Crystal; Case; Functional; Remark; Result
amorphous In-Ga-Zn oxide (In:Ga:Zn = 3:2:1); O atom (bonded to 2 In and 2 Zn at 1.88 to 2.48 Å), defect-free, quenched sample 5; HSE06 on r2SCAN geometries; "such values missed their lab check; a learned potential made the glass; the sign means little, as η is near 1"; ¹⁷O quadrupole coupling constant (C_Q) -1.47 MHz
amorphous mixed oxide of indium, gallium and zinc in the atomic proportions 2:3:1; "O atom (bonded to 1 In and 2 Ga; 3.05 Å from the defect) at an O vacancy (charge 0; the missing O was bonded to 1 In and 2 Ga; nearest metals Ga at 1.6 Å, Ga at 1.6 Å, In at 2.3 Å, Ga at 3.5 Å and Ga at 3.8 Å)"; HSE06 on r2SCAN geometries; "such values missed their lab check; a learned potential made the glass"; ¹⁷O quadrupole coupling constant (C_Q) 5.99 MHz
amorphous In-Ga-O with In:Ga = 1:2; "O atom (bonded to 1 In and 2 Ga; 3.04 Å from the defect) at an O vacancy (charge +2; the missing O was bonded to 1 In and 2 Ga; nearest metals Ga at 2.1 Å, Ga at 2.4 Å, Ga at 2.8 Å, In at 3.2 Å and Ga at 3.4 Å)"; DFT-r2SCAN; "such values missed their lab check; a learned potential made the glass; includes a lasting rearrangement of the glass"; "¹⁷O quadrupole coupling constant (C_Q) 6.05 MHz; electric field gradient asymmetry parameter 0.33"
amorphous In-Zn-O with In:Zn = 2:1; O atom (bonded to 3 In and 1 Zn at 2.08 to 2.50 Å), no defects, quench #5; HSE06 on r2SCAN geometries; "such values missed their lab check; a learned potential made the glass"; ¹⁷O quadrupole coupling constant (C_Q) 3.67 MHz
amorphous mixed oxide of indium, gallium and zinc in the atomic proportions 2:1:2; "O atom (bonded to 2 In and 1 Zn; 3.15 Å from the defect) at an O vacancy holding one H (charge -1; as H on metal; the missing O was bonded to 1 In, 1 Ga and 1 Zn; nearest metals Ga at 1.8 Å, Zn at 1.9 Å, Zn at 2.5 Å, In at 2.7 Å and Ga at 3.6 Å)"; DFT-r2SCAN; "such values missed their lab check; a learned potential made the glass; it may ionize in a larger cell; metals trap two of the electrons, and in HSE06 such forms are almost never as stable as charge +1"; "¹⁷O quadrupole coupling constant (C_Q) 5.19 MHz; electric field gradient asymmetry parameter 0.33"
Ga2O3 in the amorphous phase; O atom (bonded to 3 Ga at 1.86 to 1.88 Å), no defects, quench #6; DFT-r2SCAN; "such values missed their lab check; a learned potential made the glass"; "¹⁷O quadrupole coupling constant (C_Q) 6.76 MHz; electric field gradient asymmetry parameter 0.30"
amorphous In-Ga-O with In:Ga = 1:1; O atom (bonded to 2 In and 1 Ga at 1.81 to 2.16 Å), no defects, quench #5; HSE06 on r2SCAN geometries; "such values missed their lab check; a learned potential made the glass"; ¹⁷O quadrupole coupling constant (C_Q) -4.44 MHz
amorphous In-Ga-O with In:Ga = 1:5; "O atom (neighbours Ga at 1.87 Å (which has 4 O), Ga at 1.90 Å (4 O), Ga at 2.03 Å (4 O); 2.38 Å from the defect) at an O vacancy (charge 0; the missing O was bonded to 1 In and 2 Ga; nearest metals Ga at 1.4 Å, In at 1.7 Å, Ga at 2.6 Å, Ga at 3.5 Å and Ga at 3.5 Å)"; DFT-r2SCAN; "such values missed their lab check; a learned potential made the glass; includes a lasting rearrangement of the glass"; "¹⁷O quadrupole coupling constant (C_Q) 5.23 MHz; electric field gradient asymmetry parameter 0.55"
amorphous mixed oxide of indium, gallium and zinc in the atomic proportions 1:3:2; O atom (bonded to 2 Ga and 1 Zn at 1.83 to 1.97 Å), no defects, quench #6; HSE06 on r2SCAN geometries; "such values missed their lab check; a learned potential made the glass"; ¹⁷O quadrupole coupling constant (C_Q) 4.87 MHz
amorphous mixed oxide of indium, gallium and zinc in the atomic proportions 1:3:6; "O atom (bonded to 1 Ga and 3 Zn; 3.34 Å from the defect) at an O vacancy (charge 0; the missing O was bonded to 4 Zn; nearest metals Zn at 1.6 Å, Zn at 1.8 Å, Zn at 1.8 Å, Zn at 2.9 Å and Zn at 3.1 Å)"; LAK on r2SCAN geometries; "such values missed their lab check; a learned potential made the glass"; ¹⁷O quadrupole coupling constant (C_Q) 2.12 MHz
amorphous In-Ga-Zn oxide (In:Ga:Zn = 3:1:2); "O atom (bonded to 2 In and 2 Zn; to 1 In and 2 Zn without the defect; 3.14 Å from the defect) at an O vacancy holding one H (charge -1; as H on metal; the missing O was bonded to 1 In, 1 Ga and 2 Zn; nearest metals Ga at 2.0 Å, Zn at 2.1 Å, Zn at 2.1 Å, In at 2.5 Å and Ga at 3.3 Å)"; DFT-r2SCAN; "such values missed their lab check; a learned potential made the glass; it may ionize in a larger cell; metals trap two of the electrons, and in HSE06 such forms are almost never as stable as charge +1"; "¹⁷O quadrupole coupling constant (C_Q) 2.84 MHz; electric field gradient asymmetry parameter 0.87"
amorphous In-Zn-O with In:Zn = 1:1; "O atom (bonded to 3 In and 1 Zn; 3.92 Å from the defect) at interstitial H (charge +1; as a hydroxyl; nearest metals In at 2.4 Å, Zn at 2.4 Å, In at 2.7 Å, Zn at 2.7 Å and In at 2.7 Å)"; DFT-r2SCAN; "such values missed their lab check; a learned potential made the glass"; "¹⁷O quadrupole coupling constant (C_Q) 2.10 MHz; electric field gradient asymmetry parameter 0.75"
amorphous In-Zn-O with In:Zn = 1:5; "O atom (bonded to 2 In and 2 Zn; 3.06 Å from the defect) at an O vacancy (charge 0; the missing O was bonded to 2 In and 2 Zn; nearest metals In at 1.2 Å, Zn at 2.0 Å, In at 2.5 Å, Zn at 2.7 Å and Zn at 3.6 Å)"; DFT-r2SCAN; "such values missed their lab check; a learned potential made the glass; the sign means little, as η is near 1"; "¹⁷O quadrupole coupling constant (C_Q) 1.84 MHz; electric field gradient asymmetry parameter 0.90"
amorphous In-Ga-Zn oxide (In:Ga:Zn = 2:1:3); "O atom (bonded to 1 In and 2 Zn; to 2 In and 2 Zn without the defect; 2.70 Å from the defect) at an O vacancy (charge 0; the missing O was bonded to 3 In and 1 Zn; nearest metals In at 2.2 Å, In at 2.3 Å, Zn at 2.4 Å, Zn at 3.2 Å and Zn at 3.2 Å)"; HSE06 on r2SCAN geometries; "such values missed their lab check; a learned potential made the glass; it may ionize in a larger cell; includes a lasting rearrangement of the glass; the sign means little, as η is near 1"; ¹⁷O quadrupole coupling constant (C_Q) 4.15 MHz
amorphous In-Ga oxide (In:Ga = 2:1); O atom (bonded to 3 In and 1 Ga at 1.83 to 2.26 Å) (the lower in coupling of 2 such), defect-free, quenched sample 3; DFT-r2SCAN; "such values missed their lab check; a learned potential made the glass"; "¹⁷O quadrupole coupling constant (C_Q) -3.36 MHz; electric field gradient asymmetry parameter 0.66"
In2O3 in the amorphous phase; "O atom (bonded to 4 In; 2.79 Å from the defect) at an O vacancy holding two H (charge +2; as one H on metal and a hydroxyl; the missing O was bonded to 4 In; nearest metals In at 2.0 Å, In at 2.3 Å, In at 2.4 Å, In at 2.9 Å and In at 4.0 Å)"; LAK on r2SCAN geometries; "such values missed their lab check; a learned potential made the glass"; ¹⁷O quadrupole coupling constant (C_Q) 4.83 MHz